L12 NiPt3 [No. 221] by DFT (PBE) => spin polarisation near the Fermi level -30.23 %, largest spin moment on one atom 0.696 μB
Cu, (110) surface slab, around 10 angstroms thick, outermost copper swapped out for iron by DFT (PBEsol) => spin polarisation near the Fermi level -56.21 %, largest spin moment on one atom 2.898 μB
CrSn2, (0001) film, about 7 Å thick, with Mo for the outermost Cr by DFT (PBEsol) (remark: doubtful) => spin polarisation near the Fermi level -12.79 %
cubic Co2FeSi(110) slab [No. 225], slab thickness = 6.0 Å by DFT (PBE) => spin polarisation near the Fermi level -24.51 %, largest spin moment on one atom 2.910 μB
cubic CoAuCuIn [No. 216], Al_Au center, x_Al = 12.5% by DFT (PBE) (remark: doubtful) => spin polarisation near the Fermi level -39.57 %, net spin moment of the cell 5.02 μB, largest spin moment on one atom 0.898 μB
TiO2, (110) surface slab, around 10 angstroms thick, outermost oxygen swapped out for selenium by DFT (PBE) => spin polarisation near the Fermi level 31.65 %, largest spin moment on one atom 0.343 μB
Ni3Fe, (111) surface slab, around 10 angstroms thick, outermost nickel swapped out for cobalt by revPBE (remark: doubtful) => spin polarisation near the Fermi level -68.08 %
bcc Fe [Im-3m], (111) surface, 4.1 Å film by DFT (PBE) => spin polarisation near the Fermi level -36.17 %, largest spin moment on one atom 2.850 μB
HfVO4 [Cmmm], (010) surface, 6.7 Å film by DFT (PBE) (remark: doubtful) => spin polarisation near the Fermi level 100 %
L10 FePt [P4/mmm], (110) surface, 7.6 Å film by LDA (VWN) (remark: doubtful) => spin polarisation near the Fermi level -49.69 %
tetragonal SrEuSi4 [No. 119] by DFT (PBEsol) => spin polarisation near the Fermi level 72.40 %, largest spin moment on one atom 6.473 μB
trigonal MnFeTe2(10-10) slab [No. 164], slab thickness = 3.5 Å by DFT (PBEsol) (remark: doubtful) => spin polarisation near the Fermi level -44.40 %
tetragonal Tl2NiSnTe4(100) slab [No. 121], slab thickness = 8.4 Å by DFT (PBEsol) (remark: doubtful) => spin polarisation near the Fermi level -47.91 %
cubic CrAu3(111) slab [No. 221], slab thickness = 7.0 Å by DFT (PBEsol) => spin polarisation near the Fermi level 35.99 %, largest spin moment on one atom 3.779 μB
fcc Ni, V_Ni⁰ center, cell size N_atoms = 27 by DFT (PBE) (remark: doubtful: the average over energy may be far from the value at the Fermi level itself, and can even change the other way) => spin polarisation near the Fermi level -68.67 %
Au2CoSn [P4mm] by DFT (PBEsol) => spin polarisation near the Fermi level -39.44 %, largest spin moment on one atom 1.115 μB